DFT results

Task: estimate the PBE result for Co₅Cu₃ (P6̄m2) (+2.4% equibiaxial strain in (0001), other strain components zero).
Answer: net magnetic moment μ 1.1 μ_B/atom

Q: What does PBEsol give for STe₂Zn₃ (I4/mmm)?
A: The volume per atom is 21 Å³/atom.

Task: estimate the PBE result for VRuB (Pmma).
Answer: E_form -0.5 eV atom⁻¹

Task: estimate the SCAN result for CdCuGaO₃ (P3m1) (with the lattice vectors of CuCdInO₃).
Answer: DOS near EF (about ±0.2 eV) 0.272 states/eV per atom

Q: What does PBE give for magnesium metagermanate (C2/m) (+3% biaxial strain parallel to (001)) (remark: doubtful)?
A: The hole effective mass (harmonic mean over directions) is 2.420 m0.

Task: estimate the PBEsol result for GaN₄Y₃ (P3m1) (remark: doubtful).
Answer: direction-averaged optical dielectric constant 7.224 and n∞ (orientational average) 2.688

Q: What does PBEsol give for K₃Nb₂O₉Ta (Cm) (+3% biaxial strain parallel to (001))?
A: The computed band gap is 2.3 eV.

Q: What does EAM (force field) give for WPt (P4/mmm) (-4.5% uniaxial strain along [110], other dimensions held)?
A: The strain energy per atom is 18.35 meV per atom and the uniaxial stress (+ tensile, − compressive) is -7.677 GPa.

Q: What does PBE give for HfO₆SrTi₂ (P4/mmm)?
A: The E_form is -2.7 eV atom⁻¹.

Q: What does PET-OMat-S (machine-learned potential) give for CoRhPt2Cu2 (Pmm2)?
A: The lowest zone-centre optic mode frequency (negative when imaginary) is 61.21 cm^-1.

Q: What does PBEsol give for ordered PbS₀.₅Se₀.₅ (P4/nmm) (initialized as orthorhombic Pmn2_1) (remark: doubtful: it includes the strain energy of another functional's geometry)?
A: The E_form is -0.6 eV atom⁻¹.

Q: What does PBEsol give for Hg₂MnS₃ (I4̄m2)?
A: The E_form is -0.3 eV atom⁻¹.

Task: estimate the RPBE result for CaIrO₄Sr (I4mm).
Answer: DOS near EF (about ±0.2 eV) 0.503 states/eV per atom, spin polarization near the Fermi level -13.32 % and largest atomic spin magnetic moment 0.207 μB

Task: estimate the WC result for CdGa₄MgO₈ (F4̄3m).
Answer: average electron effective mass 0.22 m0

Task: estimate the PBEsol result for In₄SSeTe₂ (Cm) (remark: doubtful: the gap is so narrow that the bands may be crossed or inverted).
Answer: computed lowest direct bandgap 0.479 eV

Q: What does PBEsol give for BaO₉Sr₂Ti₃ (P3̄m1)?
A: The E_form is -3.2 eV atom⁻¹.